First-principles data

Task: estimate the r²SCAN+rVV10 result for Y4Se7(2 0 1) surface [P-42m].
Answer: surface energy γ 0.73 J m⁻²